First-principles data

Task: estimate the DFT-PBEsol result for W2FeB2 (space group P4/mbm, #127) (+1.5% axial strain along [001] at fixed cross-section) (remark: doubtful).
Answer: magnetocrystalline anisotropy energy (MAE, easy axis positive) 0.105 meV atom⁻¹ and MAE per unit volume (positive for easy-axis anisotropy) 1.607 MJ/m³

Task: estimate the DFT (LDA) result for Fe2WCSn (space group P4/mmm, #123) (remark: doubtful).
Answer: magnetocrystalline anisotropy energy (MAE, easy axis positive) 0.031 meV atom⁻¹, MAE per unit volume (positive for easy-axis anisotropy) 0.409 MJ/m³ and orbital contribution to the magnetic moment of the most magnetic element 0.069 μ_B

Q: What does DFT-PBEsol give for CuFeSb (space group P4/nmm, #129) (remark: doubtful)?
A: The magnetocrystalline anisotropy energy (MAE, easy axis positive) is -0.107 meV atom⁻¹ and the MAE per unit volume (positive for easy-axis anisotropy) is -1.124 MJ/m³.

Q: What does DFT-PBEsol give for Ta2VFe3 (space group R-3m, #166) ((0001)-plane biaxial strain: +1.5%) (remark: doubtful)?
A: The magnetocrystalline anisotropy energy (MAE, easy axis positive) is 0.191 meV atom⁻¹ and the MAE per unit volume (positive for easy-axis anisotropy) is 2.343 MJ/m³.